[r2SCAN+rVV10] monoclinic (P21/c) HfO2 with La on 9.38% of the cation sites and V on 9.38% of the cation sites, stress-free, one quasi-random Hf26La3V3O64 cell (remark: not checked against measurements): calculated energy band gap (counting any defect levels) = 2.23 eV
[r2SCAN on r2SCAN+rVV10 geometries] uncovered (111) face of copper, intact adsorbed SiH2Me2, surface coverage 1.14 nm⁻²: post-adsorption work function φ = 4.07 eV
[r2SCAN] amorphous In-Ga mixed oxide with a molar In-to-Ga ratio of 1:2, In atom (bonded to 6 O; 3.67 Å from the defect) at interstitial H (charge -1; as a hydroxyl; nearest metals Ga at 2.5 Å, Ga at 2.5 Å, Ga at 2.5 Å, Ga at 2.6 Å and In at 2.8 Å) (remark: such values missed their lab check, which had only other elements; a learned potential made the glass; metals trap two of the electrons, and in HSE06 such forms are almost never as stable as charge +1; includes a lasting rearrangement of the glass): C_Q(¹¹⁵In) = -164 MHz, asymmetry ηQ of the quadrupole coupling tensor = 0.60
[HSE06] wurtzite-type ZnO with cobalt substituted on 33.3% of the cation sites, cell and ions relaxed to zero stress, one Zn₃₂Co₁₆O₄₈ SQS cell, single ferroelectric domain (remark: not checked against measurements; an electronic state is unsure): stiffness matrix element C11 = 210 GPa, stiffness matrix element C12 = 123 GPa, stiffness matrix element C13 = 107 GPa, stiffness matrix element C33 = 213 GPa, stiffness matrix element C44 = 40 GPa
[PBEsol] Ti (titanium) (P6₃/mmc), (1 1 -2 11)-oriented surface, non-reconstructed, misoriented from the (0001) plane (remark: not checked against measurements): E_vac − EF = 3.85 eV
[r2SCAN ΔSCF on r2SCAN+rVV10 geometries] surface-hydroxylated anatase TiO₂(001) (4.7 OH_t/nm²), Br atom (no bond to the surface; accepting 2 H bonds from O) of reacted HBr (split into Br (with no bond to the surface) and H (on O)), surface coverage 0.78 nm⁻² (remark: not checked against measurements; the real surface's full reconstruction is left out; other products may be lower): Br 3d5/2 BE shift (reference: Br attached to H in HBr vapor) = -4.53 eV, initial-state component of the Br 3d5/2 binding energy shift with respect to Br bound to H in gaseous HBr = -2.30 eV, Br 3d5/2 BE shift due to final-state effects, referenced to Br bound to H in HBr vapor = -2.23 eV
[r2SCAN ΔSCF on HSE06 geometries] SiO₂/4H-SiC(1-100) stack, O atom (bonded to 2 Si at 1.63 to 1.65 Å with an angle of 124°; 3.1 Å from the defect's centre; 0.3 Å into the amorphous SiO2 from the interface) at interstitial H (charge -1; 1.2 Å into the amorphous SiO2 from the interface) in a stack (remark: atoms' shifts narrowly missed their lab check; one small model of the interface; its carriers may lie in a trap of the stack's own; atoms move off their sites; the H stays a proton, with its electrons on the stack's own atoms): O 1s chemical shift relative to the same atom in the absence of the defect = -0.35 eV
[r2SCAN] W (Im-3m), ordered alloy with Si on 1 of 16 W sites, neutral W15Si cell of symmetry Pm-3m (remark: good to about 1 Å³): solute-induced change in volume ΔV per atom of silicon, referenced to the pure matrix = -3.7 Å3
[PBEsol ΔSCF on r2SCAN+rVV10 geometries] pristine (10-10) facet of β-phase Si₃N₄, Ru atom (bonded to 10 C, and to Si of the surface) of intact adsorbed RuCp2, surface coverage 0.76 nm⁻² (remark: its lab check passed, but had no case like this; its calibration, in a metal, may not carry over; less sure, as electrons probably drifted into a level that the hole pulls down; less sure for a transition metal in a compound): Ru 3d5/2 core-level binding energy (CLBE, from the surface's pre-adsorption vacuum level, aligned to one measured peak) = 287.75 eV
[harmonic transition-state theory on optB88-vdW//rev-vdW-DF2] bond-breaking step (CH₃)₂NNH₂* → CH₃N(CH₂)NH₂* + hydrogen adatom on iridium (111) with a preadsorbed PF₃ density of 2.9 nm⁻², simulation cell of 1.03 nm² in the surface plane (remark: the same calculation in rev-vdW-DF2 missed its lab check on clean surfaces' barriers; any barrier to entering the layer is left out; may be too fast, as any rise to the separated fragments isn't counted): log10 of the unblocked reaction probability per gas-surface encounter at 300 °C (no blocking by the layer) = 0.0
[binary-encounter-Bethe (BEB) theory on G0W0 levels//ωB97X-D3(BJ)] gaseous V(O)H3, name: trihydridooxovanadium (remark: not checked against measurements): total electron-impact ionization cross section at 100 eV = 6.37 Å², total electron-impact ionization cross section at 200 eV = 5.33 Å², total electron-impact ionization cross section at 500 eV = 3.30 Å², total electron-impact ionization cross section at 1000 eV = 2.04 Å²
[HISS + one-dimensional multiphonon theory with HSE06 coupling] zinc-blende CdTe (F-43m), vacancy of Te, net spin 1 μB at charge +1 and 0 μB at charge 0 (remark: one charge is never the lowest (negative U); one vibration describes it poorly; from an extrapolated curve; such values missed their lab check badly, and real capture can be far faster): direct NMP hole capture cross section, 300 K, charge state 0 = 1.3e-14 cm²
[PBEsol at r2SCAN's lattice] HfZrO₄ (HZO) (Pc), W(Hf)–Oᵢ, polar orthorhombic phase, alternating Hf and Zr (001) planes, +2 charge state, 3-fold coordinated O site, C1 symmetry: O–O bond length at the defect = 1.433 Å
[RPBE] grain-boundary diffusion of N in the fcc Rh Σ5 (001) twist boundary (remark: the same calculation in r2SCAN missed its lab check): segregation energy relative to the most stable site in bulk Rh (negative = favourable) = -0.93 eV
[DD-RSH-CAM] YAl₃N₄ (Cm), Li(Y), ordered alloy: dNN(Li–N) at q = +2 = 1.84 Å, magnitude of the Li displacement from its lattice site for defect charge +2 = 0.59 Å, dNN(Li–N) at q = +1 = 1.89 Å, magnitude of the Li displacement from its lattice site for defect charge +1 = 0.49 Å, dNN(Li–N) at q = 0 = 1.92 Å, magnitude of the Li displacement from its lattice site for defect charge 0 = 0.40 Å
[r2SCAN] cubic scandium oxide (Ia-3), Al(Sc), charge -1, C1 but nearly S6 symmetry, atom: the defect's Al, with 6 O as neighbours: on-site force constant along the stiffest axis (all other atoms fixed) = 16.9 eV/Å², second-largest eigenvalue of the single-atom Hessian (all other atoms frozen) = 13.8 eV/Å², self-force constant along the softest principal axis with the rest of the lattice frozen = 11.3 eV/Å²
[rev-vdW-DF2] clean Pt(111) single-crystal surface, ordered monolayer of the carboxylic acid C12H24O3 (R-COOH → RCOO* + ½ H2, R = 11-hydroxyundecyl), 3.75 molecules per square nanometre, with 1 in the computational cell (remark: this kind of calculation missed its lab check; such tilts were far too large): inclination of the molecular tails to the surface normal = 49 deg
[r2SCAN] C-type yttrium oxide, Hf(Y)–Oᵢ, q = +1, 6-fold coordinated Y site, host Y–O bond lengths 2.25–2.33 Å: Bader charge of one O atom 1.1 Å from the defect center = -0.74 e, Bader charge of one O atom 1.5 Å from the defect center = -0.77 e, Bader charge of one O atom 2.2 Å from the defect center = -1.43 e, avg. Bader charge (2 O sites, 2.3 Å from defect center) = -1.44 e, Bader charge of one Y atom 2.9 Å from the defect center = 2.22 e, Bader charge of one O atom 2.9 Å from the defect center = -1.43 e
[PBEsol on HSE06 geometries] wurtzite AlN (P63mc), C on N's site next to C on N's site, charge +1, spin 1/2, about Cs symmetry, nucleus: Al with 3 N at 1.89 Å and 2 C at 1.94 to 2.30 Å, 1.94 Å from the atom with the most spin (remark: this charge is never the stable one): aluminum-27 nuclear quadrupole coupling eQV_zz/h = 3.15 MHz, site spin magnetisation (Voronoi-cell integration) = 0.008 electrons
[ωB97M-V/SMD//B3LYP-D4 with no outer waters] aqueous conversion of [Y(C2H4NO2)2(H2O)4]⁺ (dodecahedral, singlet, ligand bound by 2 amine N and 2 carboxyl O) to [Y(C2H4NO2)2(H2O)5]⁺ (capped square antiprismatic, singlet, ligand bound by 2 amine N and 2 carboxyl O), balanced by liquid water; ligand, in any protonation state: glycinate (remark: not checked against measurements): standard Gibbs energy change (ΔG°, 25 °C) = 18.5 kJ/mol
[r2SCAN] amorphous Ga-Zn mixed oxide with a molar Ga-to-Zn ratio of 1:2, Zn atom (bonded to 4 O; 3.97 Å from the defect) at an O vacancy holding one H (charge -1; as H on metal; the missing O was bonded to 1 Ga and 2 Zn; nearest metals Zn at 1.4 Å, Ga at 1.6 Å, Zn at 2.3 Å, Zn at 3.2 Å and Zn at 3.3 Å) (remark: such values missed their lab check; a learned potential made the glass; metals trap two of the electrons, and in HSE06 such forms are almost never as stable as charge +1): nuclear quadrupole coupling constant C_Q of ⁶⁷Zn = 21.4 MHz, asymmetry ηQ of the quadrupole coupling tensor = 0.29
[r2SCAN molecular dynamics] GaN(0001) with θ(Cl) = 3/4 ML, 1 ML being one per top Ga, one impact of a neutral 50 eV Ar atom, 0° incidence, targeted 0.1 Å from the highest atom, which is Cl, passing 0.13 Å from Cl 2.1 Å over the top and 0.40 Å from Ga level with the top, 0 K slab, z positive into the surface from the host's highest atom (remark: one trajectory, not a mean): potential energy change at 0.8 fs = -0.02 eV, potential energy change at 5 fs = 0.07 eV, potential energy change at 9.2 fs = 1.14 eV, potential energy change at 13.5 fs = 8.00 eV, potential energy change at 18.8 fs = 26.23 eV, potential energy change at 20.1 fs = 25.32 eV
[r2SCAN with semicore states] amorphous mixed oxide of indium, gallium and zinc in the atomic proportions 4:1:1, O atom (bonded to 2 In and 1 Ga at 1.79 to 2.14 Å), quenched, defect-free, sample ID 6 (remark: such values missed their lab check; a learned potential made the glass): ¹⁷O C_Q = 5.28 MHz
[PBEsol + Landauer transport] interstitial H at the Σ5 (310)[001] symmetric tilt grain boundary in θ-CuAl2, GB solute coverage = 2.2 atoms nm⁻² (remark: the same calculation in r2SCAN missed its lab check on pure metals' clean boundaries; may include another fault beside the boundary; the solute hardly binds there; the solute's site lies off the boundary plane; may not be converged): solute-induced increase in specific grain boundary resistance = 0.066 fΩ m², specific resistance = 0.513 fΩ m², electron reflection coefficient R (mean) = 32.9 %, Landauer conductance per unit area = 0.6415 ×10¹⁵ S/m²
[r2SCAN+rVV10//rev-vdW-DF2] surface reaction MoBr₄_ad → MoBr₃_ad + Br_ad on Si-terminated Mo₃Si(110) in the presence of 5.9 coadsorbed I per nm², simulation cell of 1.35 nm² in the surface plane (remark: the same calculation in rev-vdW-DF2 missed its lab check on clean surfaces' barriers; an adsorbed state may be short-lived): activation barrier relative to the adsorbed reactant = 0.62 eV
[ωB97M-V/SMD//B3LYP-D4] the aqueous cleavage of the Si-H bond of Si-H on the dimer of a nine-atom cage cut from Si(100) and capped with H (a cluster model of silicon) by F⁻ with NH4⁺, 3 further explicit waters, etchant at 1 mol/L, its parts already together, associative path (remark: this method missed its lab check): relative electronic energy of the pre-reactive complex (separated reactants set to zero) = -29.2 kJ/mol, electronic energy ΔE of the first TS (formation of the silicon-fluorine bond) with the isolated reactants as zero = 15.0 kJ/mol, E_elec rel. to isolated reactants (INT, adduct) = -0.8 kJ/mol, electronic energy change from the separated reactants to the second transition state, in which the Si–H bond is cleaved and H is transferred = 83.9 kJ/mol, Eel(product complex) − Eel(separated reactants) = -48.6 kJ/mol
[HSE06] O vacancy near the o-Hf₀.₅Zr₀.₅O₂(100)/a-Al₂O₃ interface, 0.1 Å into the orthorhombic Hf0.5Zr0.5O2 from interface 2, total charge +1, reaction: H in the O vacancy → the vacancy + H on a nearby anion (remark: one path at one site in one model; the products have a lower arrangement; not checked against measurements): ETS − EFS = 0.54 eV
[r2SCAN+rVV10//rev-vdW-DF2] HCOOH* → CHOH* + O* on Ru(10-15) at a TMM precoverage of 2.2 nm⁻², 1.35 nm² cell, tmm: trimethylenemethane (remark: the same calculation in rev-vdW-DF2 missed its lab check on clean surfaces' barriers; the layer rearranges into a lower form than its reference; an adsorbed state may be short-lived; the layer has a lower arrangement that the search missed; counts from the reactant's rearranged layer; the search may have missed a lower arrangement of the layer): activation barrier relative to the adsorbed reactant = 0.88 eV
[r2SCAN on r2SCAN+rVV10 geometries] clean m-HfO₂(001), surface Hf atom (bonded to 5 O, and to N of the adsorbate; 0.6 Å below the adsorbate-free surface's top heavy atom; one of 2 alike) beside reacted Ta(NMe2)5 (split into C8H24N4Ta (on Hf and O) and C2H6N (on Hf)), surface coverage 0.95 nm⁻² (remark: the surface is metastable, as it has a lower form; includes a rearrangement of the slab; other products may be lower): ground-state Bader charge of Hf = 2.57 e, Bader charge of Hf with the core hole (hole charge included) = 2.67 e, range of initial-state Hf 4f7/2 core-level shifts among like atoms (max − min) = 0.30 eV
[r2SCAN-D4//ωB97X-D3(BJ)] product complex of the vapor-phase ligand redistribution TiBr₄ + In(CH₃)₃ → Ti(CH₃)Br₃ + In(CH₃)₂Br, singlet state (remark: not checked against measurements): H_rel (298 K, separated reactants as zero) = -60.4 kJ/mol
[PBEsol on r2SCAN geometries] MoP (molybdenum phosphide) (P-6m2), vacancy-assisted Mn migration, substitutional on the P site, paired with V_P (remark: not checked against measurements): binding energy of the solute–vacancy pair (positive values mean binding) = 0.01 eV
[LDA on r2SCAN+rVV10 geometries] a shorted capacitor of polar (Pca21) HfO2 (001) between Ti-ended TiN(111) electrodes, 8 cation planes thick, rock-salt TiN strained to fit the film, abrupt single-domain model, polarization counted from cubic fluorite, with 1/2 O removed and 1/2 N added for each outermost cation at its top interface (remark: not checked against measurements; a band edge is near the Fermi level in r2SCAN+rVV10, so carriers may spill into the film; electrons in the film probably pin an interface's barrier): change in mean electron barrier of both interfaces on polarization reversal (Pup − P_down) = -0.63 eV